CdHg$_{3}$BeTe$_{5}$ in R3m; MACE-MPA-0+D3(BJ) (machine-learned potential); lowest optical-branch frequency at the BZ center (negative for an imaginary mode): 16.45 cm^-1